{"compound": "orthorhombic IrSi", "space_group": "Pnma", "system": "diffusion of interstitial P, host Si pushed off its site and replaced by P in the relaxed initial state", "method": "r2SCAN", "remark": "not checked against measurements; the lowest interstitial has a host atom off its site, which may take a high barrier to reach; in the undisturbed crystal it would dissolve less, bind to vacancies more strongly and perhaps move faster; one hop wasn't confirmed by a DFT saddle, so a barrier may be higher", "migration energy Em along [010] excluding zero-point energy [eV]": 1.33, "zero-point-corrected activation energy for migration in the [010] direction [eV]": 1.31}
{"compound": "orthorhombic MoN", "space_group": "Pnma", "system": "diffusion of interstitial F", "method": "RPBE on rescaled r²SCAN geometries", "remark": "not checked against measurements; the small cell strains the saddle, raising its energy", "migration energy Em along [010] excluding zero-point energy [eV]": 1.65, "activation energy for migration parallel to [010] including r2SCAN zero-point energy [eV]": 1.63}